Calculated properties

When gaseous Al(N(CH3)2)3 (10 Pa diluted in 100 Pa N2) is calculated with ωB97M(2)//PBE0-D3(BJ) (remark: not checked against measurements), the common logarithm of the equilibrium monomer content at 100 °C, as a fraction of formula units is -6.6, the common logarithm of the equilibrium monomer content at 200 °C, as a fraction of formula units is -3.7, the common logarithm of the equilibrium monomer content at 300 °C, as a fraction of formula units is -1.8 and the common logarithm of the equilibrium monomer content at 400 °C, as a fraction of formula units is -0.5. When gaseous Ru(CO)4 (10 Pa diluted in 100 Pa N2) is calculated with ωB97M(2)//PBE0-D3(BJ) (remark: not checked against measurements; far from the other functionals), the common logarithm of the equilibrium monomer content at 100 °C, as a fraction of formula units is -12.2, the common logarithm of the equilibrium monomer content at 200 °C, as a fraction of formula units is -7.5, the common logarithm of the equilibrium monomer content at 300 °C, as a fraction of formula units is -4.5 and the common logarithm of the equilibrium monomer content at 400 °C, as a fraction of formula units is -2.4. We ran r²SCAN-D4//PBE0-D3(BJ) on gaseous WOCl4 (10 Pa diluted in 100 Pa N2) (remark: not checked against measurements) and found that its common logarithm of the equilibrium monomer content at 100 °C, as a fraction of formula units is 0.0, its common logarithm of the equilibrium monomer content at 200 °C, as a fraction of formula units is 0.0, its common logarithm of the equilibrium monomer content at 300 °C, as a fraction of formula units is 0.0 and its common logarithm of the equilibrium monomer content at 400 °C, as a fraction of formula units is 0.0. When gaseous Ta(CH3O)5 (10 Pa in 100 Pa of N2) is calculated with r²SCAN-D4//PBE0-D3(BJ) (remark: not checked against measurements), the common logarithm of the equilibrium monomer content at 100 °C, as a fraction of formula units is -2.1, the common logarithm of the equilibrium monomer content at 200 °C, as a fraction of formula units is -0.2, the common logarithm of the equilibrium monomer content at 300 °C, as a fraction of formula units is 0.0 and the common logarithm of the equilibrium monomer content at 400 °C, as a fraction of formula units is 0.0. We ran CCSD(T)//PBE0-D3(BJ) on gaseous TiF4 (10 Pa diluted in 100 Pa N2) (remark: not checked against measurements) and found that its common logarithm of the equilibrium monomer content at 100 °C, as a fraction of formula units is 0.0, its common logarithm of the equilibrium monomer content at 200 °C, as a fraction of formula units is 0.0, its common logarithm of the equilibrium monomer content at 300 °C, as a fraction of formula units is 0.0 and its common logarithm of the equilibrium monomer content at 400 °C, as a fraction of formula units is 0.0. When gaseous HfF4 (10 Pa in 100 Pa of N2) is calculated with PBE0-D3(BJ) (remark: not checked against measurements), the common logarithm of the equilibrium monomer content at 100 °C, as a fraction of formula units is -0.3, the common logarithm of the equilibrium monomer content at 200 °C, as a fraction of formula units is 0.0, the common logarithm of the equilibrium monomer content at 300 °C, as a fraction of formula units is 0.0 and the common logarithm of the equilibrium monomer content at 400 °C, as a fraction of formula units is 0.0. We ran PBE0-D3(BJ) on gaseous CoCl2 (10 Pa diluted in 100 Pa N2) (remark: not checked against measurements; a ground state's spin is unsure) and found that its common logarithm of the equilibrium monomer content at 100 °C, as a fraction of formula units is -3.4, its common logarithm of the equilibrium monomer content at 200 °C, as a fraction of formula units is -1.5, its common logarithm of the equilibrium monomer content at 300 °C, as a fraction of formula units is -0.3 and its common logarithm of the equilibrium monomer content at 400 °C, as a fraction of formula units is 0.0. We ran PBE0-D3(BJ) on gaseous HfCl4 (10 Pa diluted in 100 Pa N2) (remark: not checked against measurements) and found that its common logarithm of the equilibrium monomer content at 100 °C, as a fraction of formula units is 0.0, its common logarithm of the equilibrium monomer content at 200 °C, as a fraction of formula units is 0.0, its common logarithm of the equilibrium monomer content at 300 °C, as a fraction of formula units is 0.0 and its common logarithm of the equilibrium monomer content at 400 °C, as a fraction of formula units is 0.0. We ran ωB97M(2)//PBE0-D3(BJ) on gaseous TiI4 (10 Pa in 100 Pa of N2) (remark: not checked against measurements) and found that its common logarithm of the equilibrium monomer content at 100 °C, as a fraction of formula units is 0.0, its common logarithm of the equilibrium monomer content at 200 °C, as a fraction of formula units is 0.0, its common logarithm of the equilibrium monomer content at 300 °C, as a fraction of formula units is 0.0 and its common logarithm of the equilibrium monomer content at 400 °C, as a fraction of formula units is 0.0. We ran ωB97M-V//PBE0-D3(BJ) on gaseous ZrF4 (10 Pa diluted in 100 Pa N2) (remark: not checked against measurements) and found that its common logarithm of the equilibrium monomer content at 100 °C, as a fraction of formula units is -1.2, its common logarithm of the equilibrium monomer content at 200 °C, as a fraction of formula units is 0.0, its common logarithm of the equilibrium monomer content at 300 °C, as a fraction of formula units is 0.0 and its common logarithm of the equilibrium monomer content at 400 °C, as a fraction of formula units is 0.0. We ran ωB97M(2)//PBE0-D3(BJ) on gaseous MoO2F2 (10 Pa diluted in 100 Pa N2) (remark: not checked against measurements) and found that its common logarithm of the equilibrium monomer content at 100 °C, as a fraction of formula units is 0.0, its common logarithm of the equilibrium monomer content at 200 °C, as a fraction of formula units is 0.0, its common logarithm of the equilibrium monomer content at 300 °C, as a fraction of formula units is 0.0 and its common logarithm of the equilibrium monomer content at 400 °C, as a fraction of formula units is 0.0. When gaseous RhCl(PF3)2 (10 Pa diluted in 100 Pa N2) is calculated with ωB97M(2)//PBE0-D3(BJ) (remark: not checked against measurements), the common logarithm of the equilibrium monomer content at 100 °C, as a fraction of formula units is -10.6, the common logarithm of the equilibrium monomer content at 200 °C, as a fraction of formula units is -6.9, the common logarithm of the equilibrium monomer content at 300 °C, as a fraction of formula units is -4.4 and the common logarithm of the equilibrium monomer content at 400 °C, as a fraction of formula units is -2.7. We ran PBE0-D3(BJ) on gaseous WBr5 (10 Pa diluted in 100 Pa N2) (remark: not checked against measurements; spin-orbit coupling is treated only roughly; a ground state's spin is unsure) and found that its common logarithm of the equilibrium monomer content at 100 °C, as a fraction of formula units is 0.0, its common logarithm of the equilibrium monomer content at 200 °C, as a fraction of formula units is 0.0, its common logarithm of the equilibrium monomer content at 300 °C, as a fraction of formula units is 0.0 and its common logarithm of the equilibrium monomer content at 400 °C, as a fraction of formula units is 0.0. When gaseous TaCl5 (10 Pa in 100 Pa of N2) is calculated with ωB97M(2)//PBE0-D3(BJ) (remark: not checked against measurements), the common logarithm of the equilibrium monomer content at 100 °C, as a fraction of formula units is 0.0, the common logarithm of the equilibrium monomer content at 200 °C, as a fraction of formula units is 0.0, the common logarithm of the equilibrium monomer content at 300 °C, as a fraction of formula units is 0.0 and the common logarithm of the equilibrium monomer content at 400 °C, as a fraction of formula units is 0.0. When gaseous TiBr4 (10 Pa diluted in 100 Pa N2) is calculated with ωB97M-V//PBE0-D3(BJ) (remark: not checked against measurements), the common logarithm of the equilibrium monomer content at 100 °C, as a fraction of formula units is 0.0, the common logarithm of the equilibrium monomer content at 200 °C, as a fraction of formula units is 0.0, the common logarithm of the equilibrium monomer content at 300 °C, as a fraction of formula units is 0.0 and the common logarithm of the equilibrium monomer content at 400 °C, as a fraction of formula units is 0.0. We ran PBE0-D3(BJ) on gaseous Al(C2H5)3 (10 Pa diluted in 100 Pa N2) (remark: not checked against measurements) and found that its common logarithm of the equilibrium monomer content at 100 °C, as a fraction of formula units is -0.1, its common logarithm of the equilibrium monomer content at 200 °C, as a fraction of formula units is 0.0, its common logarithm of the equilibrium monomer content at 300 °C, as a fraction of formula units is 0.0 and its common logarithm of the equilibrium monomer content at 400 °C, as a fraction of formula units is 0.0. We ran ωB97M-V//PBE0-D3(BJ) on gaseous NbF5 (10 Pa in 100 Pa of N2) (remark: not checked against measurements) and found that its common logarithm of the equilibrium monomer content at 100 °C, as a fraction of formula units is -0.6, its common logarithm of the equilibrium monomer content at 200 °C, as a fraction of formula units is 0.0, its common logarithm of the equilibrium monomer content at 300 °C, as a fraction of formula units is 0.0 and its common logarithm of the equilibrium monomer content at 400 °C, as a fraction of formula units is 0.0. We ran r²SCAN-D4//PBE0-D3(BJ) on gaseous MoO2Br2 (10 Pa diluted in 100 Pa N2) (remark: not checked against measurements) and found that its common logarithm of the equilibrium monomer content at 100 °C, as a fraction of formula units is 0.0, its common logarithm of the equilibrium monomer content at 200 °C, as a fraction of formula units is 0.0, its common logarithm of the equilibrium monomer content at 300 °C, as a fraction of formula units is 0.0 and its common logarithm of the equilibrium monomer content at 400 °C, as a fraction of formula units is 0.0. We ran ωB97M(2)//PBE0-D3(BJ) on gaseous WOF4 (10 Pa in 100 Pa of N2) (remark: not checked against measurements) and found that its common logarithm of the equilibrium monomer content at 100 °C, as a fraction of formula units is 0.0, its common logarithm of the equilibrium monomer content at 200 °C, as a fraction of formula units is 0.0, its common logarithm of the equilibrium monomer content at 300 °C, as a fraction of formula units is 0.0 and its common logarithm of the equilibrium monomer content at 400 °C, as a fraction of formula units is 0.0. When gaseous AlCl3 (10 Pa diluted in 100 Pa N2) is calculated with ωB97M-V//PBE0-D3(BJ) (remark: not checked against measurements), the common logarithm of the equilibrium monomer content at 100 °C, as a fraction of formula units is -2.9, the common logarithm of the equilibrium monomer content at 200 °C, as a fraction of formula units is -0.9, the common logarithm of the equilibrium monomer content at 300 °C, as a fraction of formula units is 0.0 and the common logarithm of the equilibrium monomer content at 400 °C, as a fraction of formula units is 0.0. When gaseous MoOCl4 (10 Pa diluted in 100 Pa N2) is calculated with r²SCAN-D4//PBE0-D3(BJ) (remark: not checked against measurements), the common logarithm of the equilibrium monomer content at 100 °C, as a fraction of formula units is 0.0, the common logarithm of the equilibrium monomer content at 200 °C, as a fraction of formula units is 0.0, the common logarithm of the equilibrium monomer content at 300 °C, as a fraction of formula units is 0.0 and the common logarithm of the equilibrium monomer content at 400 °C, as a fraction of formula units is 0.0. When gaseous ZrCl4 (10 Pa diluted in 100 Pa N2) is calculated with r²SCAN-D4//PBE0-D3(BJ) (remark: not checked against measurements), the common logarithm of the equilibrium monomer content at 100 °C, as a fraction of formula units is 0.0, the common logarithm of the equilibrium monomer content at 200 °C, as a fraction of formula units is 0.0, the common logarithm of the equilibrium monomer content at 300 °C, as a fraction of formula units is 0.0 and the common logarithm of the equilibrium monomer content at 400 °C, as a fraction of formula units is 0.0. We ran PBE0-D3(BJ) on gaseous HfBr4 (10 Pa in 100 Pa of N2) (remark: not checked against measurements) and found that its common logarithm of the equilibrium monomer content at 100 °C, as a fraction of formula units is 0.0, its common logarithm of the equilibrium monomer content at 200 °C, as a fraction of formula units is 0.0, its common logarithm of the equilibrium monomer content at 300 °C, as a fraction of formula units is 0.0 and its common logarithm of the equilibrium monomer content at 400 °C, as a fraction of formula units is 0.0. When gaseous AlI3 (10 Pa diluted in 100 Pa N2) is calculated with r²SCAN-D4//PBE0-D3(BJ) (remark: not checked against measurements), the common logarithm of the equilibrium monomer content at 100 °C, as a fraction of formula units is -0.3, the common logarithm of the equilibrium monomer content at 200 °C, as a fraction of formula units is 0.0, the common logarithm of the equilibrium monomer content at 300 °C, as a fraction of formula units is 0.0 and the common logarithm of the equilibrium monomer content at 400 °C, as a fraction of formula units is 0.0.